Relaxed structures from a DFT study of these cases:
- N on Si's site with added H near the interface of Si4O5N2 on Si(001)
- N on Si's site near the interface of Si4O5N2 on Si(001)

They can include metastable forms and reference structures, such as a clean host or a free molecule. Learned potentials proposed many of the starting structures, and made any amorphous part.

A periodic cell (H6N23O54Si153, charge -1), relaxed in r2SCAN:
236
Lattice="11.5491 0 0 0 11.5491 0 -0.5436 -0.5228 28.8671" pbc="T T T"
O 10.923 7.317 0.168
O 0.401 11.382 0.305
O 3.306 11.357 0.324
Si 10.305 11.436 0.506
Si 2.202 3.569 0.635
Si 9.306 3.857 0.577
O 5.139 6.049 0.597
Si 4.95 11.275 0.624
Si 4.57 7.563 0.662
Si 5.205 3.3 0.825
Si 9.479 7.473 1.013
Si 2.27 7.624 1.024
Si 1.851 11.384 1.128
Si 9.562 1.812 1.82
O 5.555 8.102 1.845
Si 5.468 5.259 2.041
Si 1.793 5.55 2.011
Si 9.555 9.608 1.97
Si 5.49 1.482 2.144
Si 1.837 1.862 2.239
Si 9.377 5.541 2.231
Si 5.535 9.695 2.292
Si 1.819 9.46 2.391
Si 7.587 1.764 3.279
Si 11.35 1.903 3.423
Si 7.389 5.646 3.42
Si 11.403 5.597 3.428
Si 7.617 9.696 3.4
Si 3.644 5.595 3.507
Si 11.338 9.501 3.528
Si 3.698 1.768 3.638
Si 3.69 9.611 3.749
Si 7.497 7.653 4.713
Si 11.357 -0.051 4.8
Si 7.585 -0.02 4.834
Si 7.501 3.703 4.751
Si 11.352 7.541 4.819
Si 3.695 3.732 4.928
Si 11.367 3.753 4.871
Si 3.696 7.554 4.879
Si 3.639 -0.054 5.063
Si 5.657 -0.063 6.235
Si 9.474 -0.041 6.221
Si 1.734 3.739 6.244
Si 5.647 3.732 6.225
Si 9.412 3.774 6.199
Si 1.731 7.586 6.193
Si 5.638 7.608 6.192
Si 9.406 7.59 6.151
Si 1.663 -0.055 6.267
Si 1.702 9.531 7.54
Si 9.441 9.537 7.532
Si 1.711 1.846 7.625
Si 5.627 1.833 7.606
Si 9.448 1.865 7.606
Si 1.735 5.685 7.589
Si 5.651 5.685 7.567
Si 9.416 5.714 7.588
Si 5.613 9.539 7.558
Si 3.673 1.844 8.917
Si 3.691 5.689 8.914
Si 3.642 9.566 8.872
Si 7.528 9.558 8.928
Si 11.359 9.555 8.923
Si 7.525 1.841 8.979
Si 11.363 1.861 8.994
Si 7.517 5.719 8.995
Si 11.365 5.719 8.972
Si 3.648 7.652 10.235
Si -0.178 -0.094 10.334
Si 3.65 -0.074 10.258
Si 7.514 -0.095 10.341
Si -0.161 3.782 10.339
Si 3.682 3.755 10.284
Si 7.508 3.77 10.319
Si -0.149 7.687 10.33
Si 7.49 7.684 10.34
Si 9.437 3.703 11.647
Si 9.455 7.669 11.646
Si 9.448 -0.109 11.702
Si 1.776 -0.043 11.682
Si 5.536 -0.037 11.653
Si 1.788 3.754 11.691
Si 5.581 3.784 11.674
Si 1.803 7.692 11.713
Si 5.501 7.782 11.661
Si 9.473 5.678 12.868
Si 5.487 5.813 12.892
Si 5.487 1.85 13.043
Si 1.792 5.71 13.009
Si 1.83 1.842 13.105
Si 9.446 1.801 13.078
Si 9.438 9.534 13.098
Si 2.071 9.652 13.107
Si 5.28 9.7 13.13
N 3.67 9.887 13.954
Si 7.49 5.832 14.051
Si -0.205 5.502 14.258
Si -0.146 1.74 14.427
Si 7.446 1.742 14.355
Si 3.69 5.89 14.427
Si -0.043 9.471 14.397
Si 7.405 9.626 14.498
Si 3.69 1.698 14.569
Si 7.284 3.887 15.251
Si -0.1 7.411 15.563
Si 7.477 7.566 15.641
Si 3.58 3.844 15.662
Si -0.148 -0.203 15.816
Si -0.279 3.637 15.813
Si 3.722 10.167 15.764
Si 7.593 -0.044 16.012
Si 3.744 7.667 16.159
Si 9.03 3.857 16.7
Si 5.562 4.42 16.771
Si 9.477 7.09 16.782
Si 1.906 -0.211 16.919
H 2.371 1.216 16.958
Si 1.699 4.358 17.032
Si 5.751 6.753 17.025
Si 1.682 6.854 17
Si 5.538 -0.297 17.214
Si 9.659 -0.088 17.449
N 9.27 5.415 17.404
O 8.252 2.704 17.672
N 5.569 1.187 18.29
O 5.965 3.819 18.288
O 1.287 7.759 18.327
O 5.415 9.975 18.306
N 9.772 7.596 18.437
O 10.171 1.082 18.515
Si 6.838 2.461 18.47
O 1.962 3.62 18.49
O 9.459 10.187 18.452
O 6.299 6.846 18.573
Si 9.702 5.964 18.944
Si 1.829 -0.207 19.297
Si 9.372 8.899 19.431
O 11.127 5.386 19.463
N 3.541 -0.231 19.603
O 3.403 8.554 19.62
Si 4.424 9.826 19.605
Si 4.513 1.202 19.702
N 1.035 1.375 19.84
Si 1.791 8.277 19.759
Si 7.153 6.985 19.929
Si 10.857 1.259 19.985
O 7.382 2.167 19.964
Si 1.909 2.932 19.953
N 7.79 8.595 20.029
N 8.507 5.863 20.145
N 1.18 9.893 20.116
N 3.468 2.419 20.496
Si 0.448 5.598 20.821
O 1.372 6.991 20.751
O 10.337 8.991 20.793
O 7.556 11.154 20.789
O 10.592 -0.051 20.886
O 10.166 2.452 20.863
O 1.31 4.174 20.933
O 5.392 9.608 20.889
H 6.179 6.765 20.999
Si 7.04 1.103 21.149
Si 7.005 9.666 21.084
Si -0.124 10.153 21.199
N 5.361 1.075 21.261
Si 9.03 5.582 21.744
Si 3.882 1.533 22.001
N 10.762 5.789 22.048
H 2.903 0.445 22.06
Si 9.257 2.607 22.221
O 8.629 4.092 22.229
O 7.984 1.604 22.366
O 8.124 6.629 22.596
O 7.348 9.218 22.621
O 0.489 10.382 22.7
Si 7.252 7.768 23.331
O 5.66 7.393 23.384
O 10.166 2.37 23.532
O 3.97 1.995 23.575
H 1.311 4.749 23.744
Si 10.972 6.133 23.724
O 10.805 7.726 24.058
Si 1.007 10.889 24.175
N 0.879 5.455 24.326
O 3.239 8.079 24.341
O 2.523 -0.081 24.362
H 7.09 4.365 24.355
O 9.672 5.512 24.496
O 0.081 0.559 24.687
Si 4.719 7.502 24.696
Si 3.601 1.034 24.875
Si 10.485 1.661 24.942
N 7.85 7.728 24.938
N 0.884 9.471 25.125
N 7.124 4.941 25.186
Si 8.402 6.069 25.338
Si 10.91 8.741 25.328
O 4.93 0.271 25.407
O 4.61 6.022 25.39
O 9.796 9.907 25.427
Si 2.207 8.499 25.546
O 9.209 0.914 25.604
N 5.387 8.618 25.824
O 10.963 2.812 25.964
Si 1.363 5.552 25.979
Si 7.069 8.825 26.037
N 7.28 10.548 26.024
O 3.055 1.968 26.083
Si 5.747 5.143 26.179
O 1.829 7.079 26.233
Si 8.908 11.007 26.243
O 2.492 4.474 26.401
Si 5.94 -0.077 26.647
O 2.969 9.39 26.648
O 10.884 7.906 26.708
N 5.112 3.669 26.795
Si 3.418 3.283 27
N 0.017 5.261 27.02
N 8.878 6.146 26.967
Si 4.461 9.112 27.172
O 6.499 1.3 27.298
Si -0.393 3.62 27.345
O 6.302 6.035 27.43
Si 10.468 6.513 27.436
O 7.462 8.383 27.557
O 9.234 11.009 27.836
Si 6.093 2.754 27.931
N 5.102 10.553 27.878
Si 7.634 6.8 27.962
O 0.74 2.826 28.171
O 4.38 7.903 28.223
O 9.915 3.606 28.347
O 7.452 3.45 28.465
H 1.211 7.358 28.536
N 3.201 2.982 28.716

A periodic cell (H6N23O54Si153, charge -1), relaxed in r2SCAN:
236
Lattice="11.5491 0 0 0 11.5491 0 -0.5436 -0.5228 28.8671" pbc="T T T"
O 10.904 7.296 0.165
O 0.378 11.347 0.305
O 3.282 11.319 0.324
Si 10.283 11.42 0.504
Si 9.291 3.842 0.577
O 5.122 6.021 0.59
Si 4.926 11.248 0.627
Si 2.184 3.552 0.651
Si 4.55 7.534 0.653
Si 5.183 3.28 0.828
Si 9.459 7.446 1.009
Si 2.25 7.587 1.024
Si 1.827 11.349 1.13
Si 9.54 1.788 1.821
O 5.533 8.071 1.835
Si 5.445 5.235 2.039
Si 1.768 5.519 2.029
Si 9.527 9.579 1.967
Si 5.459 1.453 2.138
Si 1.812 1.828 2.24
Si 9.355 5.516 2.236
Si 5.508 9.66 2.293
Si 1.791 9.421 2.391
Si 7.552 1.718 3.269
Si 11.324 1.859 3.431
Si 7.359 5.606 3.418
Si 11.374 5.552 3.447
Si 7.587 9.65 3.4
Si 3.624 5.555 3.514
Si 11.308 9.454 3.529
Si 3.671 1.723 3.64
Si 3.663 9.562 3.75
Si 7.446 3.649 4.736
Si 7.46 7.606 4.716
Si 7.546 -0.067 4.829
Si 11.317 7.496 4.832
Si 11.325 11.446 4.804
Si 3.662 3.684 4.929
Si 11.327 3.701 4.892
Si 3.664 7.508 4.888
Si 3.609 11.445 5.062
Si 9.431 -0.106 6.214
Si 5.605 3.674 6.236
Si 9.337 3.7 6.183
Si 1.7 7.532 6.204
Si 9.36 7.528 6.157
Si 5.604 7.556 6.205
Si 5.622 11.426 6.239
Si 1.709 3.68 6.256
Si 1.635 11.433 6.269
Si 9.384 9.476 7.531
Si 1.683 1.778 7.633
Si 5.581 1.766 7.616
Si 9.377 1.793 7.597
Si 1.703 5.626 7.598
Si 5.603 5.628 7.579
Si 9.343 5.628 7.571
Si 1.67 9.474 7.555
Si 5.571 9.483 7.575
Si 3.641 1.742 8.95
Si 3.657 5.645 8.947
Si 11.294 5.618 8.922
Si 3.607 9.497 8.902
Si 11.302 9.487 8.904
Si 7.463 1.731 9.006
Si 11.302 1.797 8.951
Si 7.461 5.656 9.014
Si 7.48 9.489 8.952
Si 11.303 7.571 10.246
Si 3.592 -0.172 10.327
Si 11.294 -0.137 10.282
Si -0.191 3.696 10.314
Si 3.656 3.677 10.276
Si 7.492 3.678 10.307
Si 3.59 7.605 10.298
Si 7.417 7.623 10.377
Si 7.412 11.349 10.416
Si 9.423 3.648 11.638
Si 1.643 7.609 11.636
Si 9.411 7.625 11.63
Si 1.653 -0.205 11.654
Si 9.404 -0.148 11.69
Si 1.764 3.661 11.673
Si 5.567 3.672 11.651
Si 5.446 7.734 11.759
Si 5.431 11.291 11.816
Si 9.483 5.632 12.843
Si 1.763 5.637 12.948
Si 5.526 5.693 12.851
Si 1.757 1.709 13.047
Si 5.554 1.736 13.032
Si 1.856 9.477 13.03
Si 9.451 1.764 13.08
Si 9.421 9.507 13.077
Si 5.389 9.504 13.489
Si 7.519 5.794 14.036
Si -0.198 5.478 14.243
Si 3.712 5.773 14.315
Si -0.12 9.447 14.298
Si 3.69 1.632 14.449
Si 7.483 1.727 14.396
Si -0.149 1.718 14.455
Si 7.542 9.635 14.531
N 4.351 9.427 15.012
Si 7.345 3.878 15.28
Si -0.073 7.429 15.492
Si 7.596 7.56 15.596
Si 3.656 3.782 15.695
Si 3.906 11.046 15.732
Si -0.13 -0.259 15.785
Si -0.221 3.653 15.822
Si 3.936 7.788 15.761
Si 7.679 -0.022 16.065
Si 9.102 3.88 16.729
Si 5.63 4.476 16.784
Si 1.833 7.047 16.809
Si 9.562 7.105 16.762
Si 1.892 -0.067 16.932
H 2.166 1.417 16.904
Si 5.822 6.842 16.93
Si 1.799 4.427 17.006
Si 5.647 -0.095 17.314
N 9.325 5.448 17.396
Si 9.737 -0.049 17.45
O 8.331 2.788 17.766
O 1.45 7.883 18.187
O 6.048 3.954 18.328
O 5.462 10.088 18.279
N 5.675 1.336 18.396
N 9.819 7.642 18.419
O 10.262 1.127 18.506
O 2.029 3.751 18.506
O 6.311 6.982 18.503
O 9.514 10.245 18.467
Si 6.921 2.603 18.573
Si 9.725 6.012 18.933
Si 1.889 -0.088 19.298
Si 9.421 8.944 19.419
O 11.146 5.425 19.451
N 3.6 -0.118 19.603
O 3.463 8.656 19.593
Si 4.477 9.928 19.582
Si 1.849 8.37 19.667
Si 4.572 1.313 19.761
N 1.092 1.481 19.855
Si 7.164 7.068 19.875
Si 10.915 1.326 19.99
Si 1.961 3.041 19.967
N 7.833 8.666 20.017
N 1.224 9.98 20.048
O 7.428 2.313 20.079
N 8.509 5.927 20.114
N 3.514 2.522 20.536
O 1.379 7.089 20.641
O 7.59 -0.307 20.806
Si 0.47 5.688 20.794
O 10.396 9.039 20.77
O 10.663 0.009 20.888
O 10.201 2.501 20.87
O 1.351 4.279 20.939
H 6.176 6.841 20.931
O 5.44 9.7 20.865
Si 7.051 9.74 21.077
Si 7.077 1.185 21.21
Si -0.064 10.199 21.166
N 5.396 1.159 21.325
Si 9.039 5.644 21.714
Si 3.902 1.612 22.043
N 10.777 5.868 22.021
H 2.916 0.528 22.063
Si 9.297 2.666 22.231
O 8.665 4.149 22.205
O 8.035 1.653 22.427
O 8.119 6.677 22.564
O 7.364 9.265 22.612
O 0.557 10.381 22.669
Si 7.252 7.81 23.316
O 5.659 7.435 23.366
O 10.208 2.437 23.541
O 3.969 2.042 23.622
H 1.265 4.725 23.741
Si 10.971 6.161 23.711
O 10.807 7.746 24.068
Si 1.019 10.894 24.159
H 7.083 4.376 24.335
N 0.868 5.461 24.312
O 3.236 8.086 24.333
O 2.528 -0.063 24.358
O 9.66 5.534 24.461
O 0.07 0.556 24.645
Si 4.719 7.511 24.683
Si 3.595 1.047 24.897
Si 10.492 1.671 24.932
N 7.844 7.744 24.924
N 0.884 9.486 25.121
N 7.119 4.945 25.169
Si 8.394 6.081 25.317
Si 10.91 8.757 25.34
O 4.921 0.275 25.419
O 4.611 6.023 25.361
O 9.792 9.917 25.434
Si 2.202 8.501 25.537
O 9.207 0.922 25.579
N 5.382 8.615 25.825
O 10.979 2.796 25.976
Si 1.349 5.551 25.968
Si 7.064 8.829 26.035
N 7.272 10.552 26.026
O 3.036 1.962 26.111
Si 5.739 5.14 26.164
O 1.812 7.079 26.215
Si 8.9 11.021 26.238
O 2.479 4.475 26.396
O 2.963 9.383 26.645
Si 5.929 -0.083 26.658
O 10.883 7.915 26.717
N 5.098 3.671 26.794
N 8.871 6.152 26.945
Si 3.402 3.287 27.011
N 0.004 5.258 27.012
Si 4.452 9.098 27.174
O 6.486 1.296 27.308
Si -0.404 3.619 27.351
O 6.292 6.032 27.415
Si 10.458 6.514 27.429
O 7.457 8.379 27.553
O 9.222 11.029 27.831
Si 6.074 2.752 27.934
Si 7.625 6.791 27.949
N 5.091 10.537 27.884
O 0.718 2.825 28.188
O 4.359 7.881 28.216
O 9.89 3.603 28.337
O 7.431 3.446 28.472
H 1.192 7.311 28.534
N 3.18 2.979 28.724

A periodic cell (H6N23O54Si153, net moment 1 μB), relaxed in r2SCAN:
236
Lattice="11.5491 0 0 0 11.5491 0 -0.5436 -0.5228 28.8671" pbc="T T T"
O 10.926 7.317 0.174
O 0.4 11.382 0.307
O 3.306 11.357 0.326
Si 10.305 11.437 0.504
Si 2.203 3.568 0.637
Si 9.307 3.858 0.576
O 5.139 6.049 0.599
Si 4.949 11.274 0.622
Si 4.57 7.563 0.663
Si 5.206 3.298 0.826
Si 9.479 7.472 1.013
Si 2.269 7.623 1.02
Si 1.849 11.382 1.127
Si 9.56 1.812 1.818
O 5.55 8.1 1.851
Si 5.467 5.258 2.04
Si 1.791 5.55 2.009
Si 9.553 9.608 1.968
Si 5.488 1.479 2.146
Si 1.834 1.861 2.239
Si 9.376 5.54 2.231
Si 5.532 9.694 2.292
Si 1.816 9.457 2.389
Si 7.585 1.762 3.276
Si 11.346 1.902 3.42
Si 7.387 5.645 3.418
Si 11.401 5.596 3.426
Si 7.615 9.695 3.397
Si 3.641 5.594 3.505
Si 11.335 9.5 3.525
Si 3.695 1.767 3.636
Si 3.686 9.609 3.748
Si 7.497 3.701 4.746
Si 7.493 7.652 4.709
Si 11.352 -0.053 4.796
Si 7.58 -0.021 4.83
Si 11.347 7.539 4.816
Si 3.69 3.731 4.925
Si 11.362 3.752 4.869
Si 3.691 7.552 4.875
Si 3.634 -0.055 5.06
Si 9.399 7.589 6.147
Si 5.652 -0.065 6.229
Si 9.469 -0.043 6.216
Si 1.728 3.738 6.239
Si 5.642 3.731 6.219
Si 9.405 3.773 6.196
Si 1.726 7.584 6.189
Si 5.633 7.606 6.188
Si 1.657 -0.057 6.263
Si 1.695 9.529 7.536
Si 9.433 9.535 7.525
Si 1.702 1.845 7.619
Si 5.622 1.832 7.598
Si 9.441 1.862 7.601
Si 1.728 5.683 7.585
Si 5.644 5.682 7.561
Si 9.407 5.713 7.584
Si 5.606 9.537 7.552
Si 3.667 1.843 8.906
Si 3.685 5.689 8.908
Si 3.636 9.561 8.865
Si 7.52 9.555 8.921
Si 11.349 9.551 8.914
Si 7.517 1.837 8.974
Si 11.355 1.858 8.988
Si 7.507 5.72 8.992
Si 11.356 5.723 8.965
Si 3.641 -0.075 10.245
Si 3.641 7.65 10.232
Si -0.195 -0.1 10.323
Si 7.507 -0.099 10.336
Si -0.183 3.784 10.326
Si 3.673 3.75 10.274
Si 7.505 3.766 10.311
Si -0.16 7.688 10.325
Si 7.482 7.684 10.336
Si 5.523 -0.058 11.642
Si 9.446 7.665 11.641
Si 1.764 -0.066 11.661
Si 9.438 -0.117 11.701
Si 9.426 3.701 11.651
Si 1.771 3.78 11.665
Si 5.572 3.795 11.662
Si 1.795 7.697 11.704
Si 5.493 7.785 11.657
Si 9.466 5.678 12.868
Si 5.494 5.818 12.89
Si 1.728 1.842 13.046
Si 5.547 1.838 13.015
Si 1.775 5.719 13.006
Si 9.433 1.793 13.076
Si 9.427 9.526 13.094
Si 2.058 9.649 13.111
Si 5.27 9.696 13.14
N 3.656 9.897 13.971
Si 7.489 5.835 14.058
Si -0.214 5.503 14.26
Si -0.179 1.73 14.45
Si 7.457 1.737 14.386
Si 3.645 2.015 14.37
Si 3.686 5.928 14.402
Si -0.057 9.465 14.391
Si 7.401 9.625 14.501
Si 7.291 3.888 15.255
Si -0.11 7.412 15.563
Si 7.48 7.57 15.649
Si 3.57 3.949 15.714
Si -0.148 -0.224 15.822
Si -0.29 3.639 15.815
Si 3.718 10.029 15.785
Si 7.609 -0.058 16.025
Si 3.746 7.611 16.198
Si 9.031 3.861 16.713
H 2.467 1.135 16.784
Si 5.594 4.424 16.789
Si 9.476 7.093 16.796
Si 1.919 -0.263 16.902
Si 5.777 6.75 17.048
Si 1.654 6.856 17.017
Si 1.659 4.37 17.061
Si 5.561 -0.304 17.235
N 9.273 5.417 17.412
Si 9.671 -0.092 17.464
O 8.258 2.701 17.674
N 5.583 1.18 18.297
O 5.972 3.807 18.298
O 1.277 7.783 18.326
O 5.405 9.959 18.299
N 9.775 7.597 18.445
O 10.184 1.083 18.515
Si 6.851 2.453 18.482
O 1.967 3.607 18.488
O 9.459 10.185 18.46
O 6.306 6.847 18.594
Si 9.707 5.965 18.957
Si 1.845 -0.192 19.302
Si 9.378 8.898 19.445
O 11.138 5.389 19.463
N 3.553 -0.228 19.601
O 3.401 8.556 19.618
Si 4.426 9.823 19.614
Si 4.525 1.204 19.716
N 1.044 1.376 19.835
Si 1.788 8.288 19.763
Si 10.863 1.264 19.991
O 7.396 2.162 19.972
Si 1.919 2.934 19.964
Si 7.162 6.983 19.953
N 7.797 8.595 20.042
N 1.182 9.912 20.1
N 8.513 5.86 20.154
N 3.477 2.421 20.5
O 1.372 7 20.746
Si 0.452 5.602 20.829
O 10.353 8.995 20.795
O 7.561 11.153 20.792
O 10.595 -0.045 20.889
O 10.175 2.46 20.863
O 1.32 4.179 20.93
O 5.399 9.609 20.889
H 6.18 6.762 21.014
Si 7.013 9.666 21.099
Si 7.052 1.101 21.163
Si -0.115 10.163 21.203
N 5.372 1.079 21.268
Si 9.036 5.582 21.758
Si 3.892 1.536 22.015
H 2.914 0.446 22.061
N 10.769 5.788 22.052
Si 9.269 2.61 22.229
O 8.632 4.091 22.232
O 8 1.602 22.372
O 8.129 6.638 22.593
O 7.351 9.222 22.632
O 0.51 10.385 22.695
Si 7.256 7.769 23.343
O 5.664 7.394 23.387
O 10.183 2.376 23.532
O 3.976 2 23.583
Si 10.978 6.132 23.733
H 1.281 4.708 23.768
O 10.812 7.725 24.063
Si 1.016 10.889 24.179
N 0.884 5.451 24.328
O 3.243 8.081 24.341
O 2.531 -0.079 24.361
H 7.097 4.353 24.367
O 9.671 5.51 24.491
O 0.086 0.558 24.683
Si 4.722 7.502 24.699
Si 3.606 1.034 24.884
Si 10.493 1.661 24.945
N 7.855 7.726 24.945
N 0.889 9.472 25.125
N 7.127 4.94 25.189
Si 8.405 6.066 25.344
Si 10.914 8.742 25.333
O 4.937 0.273 25.409
O 4.613 6.021 25.392
O 9.8 9.908 25.427
Si 2.211 8.499 25.546
O 9.213 0.915 25.598
N 5.391 8.617 25.827
O 10.971 2.812 25.965
Si 1.366 5.551 25.983
Si 7.072 8.825 26.042
N 7.284 10.547 26.025
O 3.056 1.966 26.09
Si 5.748 5.143 26.182
O 1.829 7.079 26.232
Si 8.912 11.009 26.241
O 2.494 4.473 26.405
Si 5.946 -0.077 26.65
O 2.971 9.39 26.65
O 10.888 7.908 26.713
N 5.113 3.669 26.798
Si 3.42 3.282 27.004
N 0.021 5.261 27.025
N 8.883 6.145 26.971
Si 4.464 9.112 27.174
O 6.504 1.3 27.302
Si -0.39 3.62 27.347
O 6.304 6.036 27.432
Si 10.472 6.515 27.44
O 7.466 8.383 27.562
O 9.236 11.014 27.834
Si 6.096 2.754 27.932
N 5.104 10.554 27.88
Si 7.636 6.799 27.964
O 0.74 2.824 28.174
O 4.383 7.906 28.228
O 9.917 3.604 28.349
O 7.451 3.453 28.468
H 1.212 7.358 28.532
N 3.203 2.982 28.721

A periodic cell (H6N23O54Si153, charge +1), relaxed in r2SCAN:
236
Lattice="11.5491 0 0 0 11.5491 0 -0.5436 -0.5228 28.8671" pbc="T T T"
O 10.912 7.293 0.168
O 3.299 11.326 0.337
O 0.391 11.35 0.313
Si 10.296 11.419 0.5
Si 2.193 3.552 0.649
Si 9.298 3.844 0.572
O 5.144 6.022 0.6
Si 4.943 11.25 0.625
Si 4.567 7.534 0.658
Si 5.192 3.279 0.823
Si 9.467 7.444 1.003
Si 2.264 7.584 1.019
Si 1.841 11.35 1.131
Si 9.553 1.79 1.818
O 5.538 8.067 1.856
Si 5.461 5.229 2.041
Si 1.782 5.52 2.028
Si 9.543 9.578 1.961
Si 5.477 1.456 2.141
Si 1.826 1.829 2.242
Si 9.37 5.516 2.235
Si 5.523 9.661 2.292
Si 1.807 9.418 2.386
Si 7.573 1.722 3.27
Si 11.338 1.861 3.425
Si 7.379 5.603 3.423
Si 11.388 5.552 3.443
Si 7.607 9.651 3.393
Si 3.637 5.557 3.512
Si 11.323 9.453 3.52
Si 3.688 1.726 3.636
Si 3.677 9.566 3.746
Si 7.476 3.651 4.747
Si 7.479 7.608 4.71
Si 7.564 -0.066 4.823
Si 11.333 7.497 4.823
Si 11.341 11.447 4.794
Si 3.681 3.686 4.925
Si 11.349 3.701 4.889
Si 3.683 7.512 4.88
Si 3.625 11.448 5.056
Si 9.452 -0.106 6.206
Si 5.625 3.674 6.23
Si 9.376 3.7 6.203
Si 1.717 7.532 6.191
Si 9.381 7.529 6.15
Si 5.623 7.556 6.194
Si 5.641 11.428 6.228
Si 1.65 -0.111 6.256
Si 1.729 3.682 6.252
Si 1.69 9.477 7.533
Si 9.398 9.477 7.523
Si 1.708 1.776 7.625
Si 5.604 1.766 7.604
Si 9.402 1.776 7.609
Si 1.727 5.633 7.591
Si 5.627 5.63 7.566
Si 9.367 5.644 7.581
Si 5.597 9.485 7.559
Si 3.666 1.754 8.937
Si 3.682 5.636 8.931
Si 11.33 5.616 8.931
Si 3.626 9.5 8.872
Si 7.498 9.492 8.947
Si 11.331 9.491 8.887
Si 7.481 1.734 8.999
Si 11.342 1.8 8.958
Si 7.478 5.652 9.007
Si 11.293 7.596 10.246
Si 3.651 -0.176 10.294
Si 11.29 -0.158 10.285
Si -0.182 3.697 10.323
Si 3.679 3.679 10.273
Si 7.503 3.679 10.298
Si 3.648 7.611 10.26
Si 7.431 7.621 10.359
Si 7.428 11.353 10.404
Si 1.724 -0.098 11.633
Si 9.425 3.648 11.633
Si 5.586 3.672 11.646
Si 1.71 7.503 11.6
Si 9.41 7.613 11.636
Si 9.408 -0.133 11.7
Si 1.78 3.663 11.659
Si 5.474 7.717 11.75
Si 5.459 11.311 11.812
Si 9.476 5.624 12.846
Si 5.534 5.684 12.849
Si 1.39 9.475 12.78
Si 5.559 1.749 13.034
Si 1.763 5.592 12.99
Si 1.756 1.759 13.09
Si 9.441 1.778 13.087
Si 9.367 9.509 13.053
Si 5.396 9.503 13.46
Si 7.516 5.8 14.041
Si -0.216 5.462 14.249
Si 3.723 5.75 14.316
Si 7.476 1.735 14.408
Si -0.239 9.443 14.427
Si -0.168 1.739 14.46
Si 3.7 1.652 14.456
Si 7.524 9.64 14.563
N 4.16 9.431 14.839
Si 7.335 3.888 15.284
Si -0.091 7.385 15.525
Si 7.585 7.558 15.605
Si 3.652 3.783 15.714
Si 3.895 7.778 15.726
Si 3.868 11.052 15.705
Si -0.144 -0.205 15.82
Si -0.236 3.658 15.848
Si 7.663 -0.007 16.081
Si 9.079 3.878 16.744
Si 5.622 4.488 16.793
Si 1.822 7.04 16.832
Si 9.536 7.098 16.795
H 2.165 1.409 16.897
Si 5.803 6.864 16.939
Si 1.883 -0.073 16.958
Si 1.79 4.418 17.027
Si 5.623 -0.101 17.316
N 9.305 5.443 17.409
Si 9.711 -0.044 17.485
O 8.306 2.769 17.75
O 1.44 7.895 18.185
O 6.04 3.955 18.323
O 5.429 10.073 18.251
N 5.648 1.332 18.382
N 9.812 7.634 18.431
O 10.244 1.13 18.52
O 2.022 3.733 18.508
O 6.303 6.989 18.501
O 9.507 10.226 18.461
Si 6.901 2.594 18.574
Si 9.715 6.002 18.955
Si 1.877 -0.095 19.328
O 11.141 5.415 19.448
Si 9.412 8.936 19.438
N 3.591 -0.126 19.594
O 3.452 8.646 19.586
Si 4.465 9.918 19.58
Si 1.839 8.365 19.68
Si 4.557 1.307 19.77
N 1.08 1.471 19.859
Si 7.151 7.063 19.89
Si 10.902 1.323 20.013
Si 1.954 3.032 19.982
N 7.821 8.662 20.019
O 7.413 2.302 20.07
N 8.494 5.919 20.121
N 1.212 9.974 20.057
N 3.505 2.513 20.539
O 1.369 7.079 20.633
O 7.583 -0.31 20.793
Si 0.459 5.679 20.803
O 10.39 9.032 20.778
O 10.649 -0.002 20.89
O 10.19 2.501 20.879
O 1.341 4.27 20.938
H 6.149 6.834 20.93
O 5.436 9.697 20.85
Si 7.045 9.74 21.084
Si 7.071 1.179 21.214
Si -0.073 10.194 21.187
N 5.388 1.15 21.319
Si 9.029 5.643 21.731
N 10.769 5.865 22.022
H 2.914 0.521 22.065
Si 3.901 1.605 22.056
Si 9.287 2.667 22.247
O 8.649 4.147 22.208
O 8.027 1.65 22.426
O 8.109 6.691 22.555
O 7.358 9.271 22.615
O 0.559 10.381 22.675
Si 7.248 7.816 23.326
O 5.657 7.441 23.368
O 10.202 2.44 23.549
O 3.973 2.038 23.627
Si 10.973 6.162 23.717
H 1.232 4.689 23.762
O 10.814 7.747 24.07
Si 1.023 10.895 24.171
H 7.083 4.373 24.341
N 0.87 5.459 24.311
O 3.238 8.094 24.337
O 2.533 -0.065 24.361
O 9.654 5.535 24.451
O 0.073 0.561 24.64
Si 4.718 7.515 24.687
Si 3.599 1.043 24.906
Si 10.497 1.672 24.939
N 7.848 7.746 24.929
N 0.888 9.488 25.129
N 7.118 4.948 25.171
Si 8.394 6.08 25.32
Si 10.915 8.757 25.345
O 4.928 0.275 25.423
O 4.61 6.027 25.367
O 9.797 9.919 25.434
Si 2.206 8.504 25.544
O 9.213 0.925 25.588
N 5.387 8.617 25.83
O 10.993 2.797 25.977
Si 1.353 5.551 25.968
Si 7.069 8.831 26.041
N 7.279 10.553 26.03
O 3.039 1.959 26.117
Si 5.739 5.144 26.165
O 1.814 7.08 26.216
Si 8.907 11.022 26.238
O 2.482 4.474 26.399
Si 5.939 -0.079 26.659
O 10.884 7.916 26.722
O 2.966 9.379 26.659
N 5.101 3.673 26.796
N 8.875 6.149 26.947
Si 3.406 3.288 27.009
N 0.01 5.258 27.016
Si 4.46 9.1 27.177
O 6.498 1.298 27.311
Si -0.397 3.62 27.351
O 6.294 6.034 27.419
Si 10.463 6.513 27.429
O 7.463 8.38 27.56
O 9.232 11.027 27.835
Si 6.082 2.754 27.928
Si 7.629 6.791 27.947
N 5.101 10.541 27.888
O 0.719 2.825 28.199
O 4.378 7.892 28.233
O 9.894 3.601 28.335
O 7.431 3.452 28.485
H 1.201 7.31 28.532
N 3.188 2.981 28.728
